First-principles data

According to PBEsol, Ti2MoCu in No. 225 has a compression modulus of 170 GPa.
According to PBEsol, TiNb3C2N2 in No. 139 has a compression modulus of 319 GPa.
At the PBEsol level, yttrium oxytelluride in No. 139 shows a compression modulus of 86 GPa.
At the r2SCAN level, BaMn2SbAs in No. 107 (remark: not the ground state; doubtful: it relaxed to a cell whose proportions differ from the given one's by over 8%) shows a compression modulus of 39 GPa.